Simulation summary

non-crystalline silicon oxycarbide containing 9 atom % C but no H (simulation cell Si₄₂C₁₀O₆₄), reaction Si-C + HBr → Si-Br + H-C of one molecule with one Si-C bond, at one 1.97 Å bond picked for a low transition state, with the attacked Si bonded to 2 O and 2 C, and the leaving C to 4 Si at angles of 84°, 104° and 129° to the bond, with the molecule beside it, before it reacts by r2SCAN+rVV10 (remark: the glass is a bond-switching model) -> atoms-in-molecules (AIM) charge on the Si undergoing attack 3.02 e, Bader charge of the leaving carbon -2.68 e, Bader effective charge of the Br atom originating from the molecule -0.15 e, partial charge (Bader) on the transferred H 0.17 e
SiO₂ glass of ordinary density modelled by the bond-switching method, reaction Si-O + HCl → Si-Cl + H-O of one molecule with one Si-O bond, single representative site in the absence of the molecule, bond length 1.62 Å, bond angle 156° at O, nearest neighbors 4 O for the attacked Si and 2 Si for the leaving O by r2SCAN+rVV10 (remark: the glass is a bond-switching model) -> atoms-in-molecules (AIM) charge on the Si undergoing attack 3.27 e, Bader charge of the leaving oxygen -1.63 e